First-principles data

compound	symmetry	system	method	remark	result
hydroxylated α-Al2O3(0001), with 15.3 bridging OH per nm²	-	band of the bend of OH bonded to two Al (mixed with the Si-O stretch of O bonded to two Al and Si; the 2nd highest in wavenumber of 3 such; one mode per cell) at the reacting site before the step O-SiMe3* + AlMe3 → O-AlMe2* + SiMe4 (earlier: SiMe3(NMe2) binds at O-H and loses NMe2 as HNMe2), 1.4 nm² cell	r2SCAN+rVV10	such values missed their lab check in r2SCAN+rVV10	harmonic wavenumber 903 cm⁻¹
α-cristobalite SiO2(101) with 4.9 single silanols per nm²	-	band of the O-C stretch of CH3 bonded to O (mixed with the Hf-O stretch of O bonded to C and Hf; the highest in wavenumber of 3 such; one mode per cell) at the reacting site before the step O-Hf(OMe)3* + H2O → O-Hf(OH)(OMe)2* + MeOH (earlier: Hf(OMe)4 monomer binds at O-H and loses OMe as MeOH), 1.6 nm² cell	r2SCAN+rVV10	such values missed their lab check in r2SCAN+rVV10	harmonic wavenumber 1207 cm⁻¹; harmonic wavenumber after deuteration (H → D) 1204 cm⁻¹
β-Si$_3$N$_4$(0001) (NH$_2$: 6.0 nm⁻², NH: 6.0 nm⁻²)	-	band of the scissor of NH2 bonded to Hf (mixed with the scissor of NH2 bonded to Hf and Si; 2 modes per cell) at the reacting site after the step N-HfCl(NH2)2* + NH3 → N-Hf(NH2)3* + HCl (earlier: HfCl4 binds at N-H and loses Cl as HCl, then NH3 replaces the grafted group's Cl with NH2, releasing HCl (twice)), 1.5 nm² cell	r2SCAN+rVV10	such values missed their lab check in r2SCAN+rVV10; the product may have lower forms	intensity-weighted band centre (harmonic) 1536 cm⁻¹; harmonic wavenumber after deuteration (H → D) 1138 cm⁻¹
Si(001)-(2×1) slab with the remaining surface sites passivated by hydrogen	-	band of the umbrella of SiH3 bonded to Ge (one mode per cell) at the reacting site after the step SiH3CH3(g) → SiH3* + CH3* (at the two atoms of one dimer (bare Si and bare Ge)), 2.4 nm² cell	PBEsol	the product may have lower forms	harmonic wavenumber 802 cm⁻¹
GaAs(110), with one OH on each top Ga and one H on each top As	-	band of the O-H stretch of weakly hydrogen-bonded OH bonded to Ga (one mode per cell) at the reacting site after the step O-H* + MoO2Cl2 → O-MoO2Cl* + HCl, 1.4 nm² cell	PBEsol	the product may have lower forms	harmonic wavenumber 3468 cm⁻¹
o-hafnium dioxide	Pca2$_1$, no. 29	pair made of a N-for-O substitution and a Mg-for-Hf substitution, charge +2, at a 3-fold site of O, C1 symmetry, local vibrational mode: the highest of 2	RPBE at r2SCAN's lattice	its lab check passed, but had no case like this	harmonic wavenumber 1091 cm⁻¹
4H-carborundum	P6$_3$mc, no. 186	pair made of a P-for-C substitution and a Mg-for-Si substitution, 4H polytype, charge +1, nearly C3v symmetry, local vibrational mode: the 3rd highest of 3, mostly of atoms other than the defect's Mg, 2-fold degenerate, in a phonon gap	PBEsol at r2SCAN's lattice	its lab check passed, but had no case like this; the ground state's spin is unsure	harmonic vibrational frequency (96-site supercell, single k-point) 646 cm⁻¹
molybdenite (molybdenum(IV) sulfide)	P6$_3$/mmc, no. 194	N-for-S substitution, 2H polytype, at the measured lattice, charge -1, C3v symmetry, local vibrational mode: the highest of 3	r2SCAN	-	harmonic wavenumber 586 cm⁻¹; harmonic vibrational frequency with the defect's ¹⁴N replaced by ¹⁵N 569 cm⁻¹
NH$_2$/H-terminated GaN(10$\bar{1}$0) (one NH$_2$ on each surface Ga, one H on each surface N)	-	band of the umbrella of CH3 bonded to Si (3 modes per cell) at the reacting site after the step N-H* + SiMe3(NMe2) → N-SiMe3* + HNMe2, 1.0 nm² cell	PBEsol	another conformer than in r2SCAN+rVV10; the product may have lower forms	intensity-weighted band centre (harmonic) 1205 cm⁻¹
zinc-blende SiGe	F$\bar{4}$3m, no. 216	pair made of F in an interstitial position and a Sb-for-Si substitution, an ordered alloy, charge 0, Cs symmetry, local vibrational mode: the 2nd highest of 5 found about its light atoms, mostly of atoms other than the defect's F	HSE06 at r2SCAN's lattice	the defect has a further local mode, which wasn't calculated	harmonic vibrational frequency (64-site supercell, single k-point) 434 cm⁻¹
clean Ir(111) surface	-	band of the C-H stretch of CH bonded to two C and Ir (the lower in wavenumber of 2 such; one mode per cell) at the reacting site before the step C5H5* + H* → CpH (earlier: CpH dissociates at a bond to H), 1.0 nm² cell	PBEsol	such values missed their lab check in r2SCAN+rVV10	harmonic wavenumber 3048 cm⁻¹
zinc-blende indium(III) phosphide	F$\bar{4}$3m, no. 216	pair made of a P antisite on the In site and a Cd-for-In substitution, charge -1, C1 symmetry, local vibrational mode: the 9th highest of 10, in a phonon gap	r2SCAN	its lab check passed, but had no case like this	harmonic wavenumber 213 cm⁻¹
OH-terminated amorphous InGaZnO$_4$ (6.9 OH nm⁻²)	-	band of the bend of OH bonded to Ga and Hf (the higher in wavenumber of 2 such; one mode per cell) at the reacting site after the step O-H* + HfCl4 → O-HfCl3* + HCl, 1.2 nm² cell	rev-vdW-DF2	such values missed their lab check in r2SCAN+rVV10; one small patch, and a learned potential made the glass; the product may have lower forms	harmonic wavenumber 865 cm⁻¹
clean Mo(110) surface	-	band of the up-and-down vibration of H bonded to three Mo (mixed with the in-plane vibration of H bonded to three Mo; one mode per cell) at the reacting site after the step NMe2* → MeN=CH2* + H* (earlier: NMe2 is adsorbed alone), 1.1 nm² cell	r2SCAN+rVV10	such values missed their lab check in r2SCAN+rVV10; the product may have lower forms	harmonic wavenumber 1258 cm⁻¹; harmonic wavenumber after deuteration (H → D) 890 cm⁻¹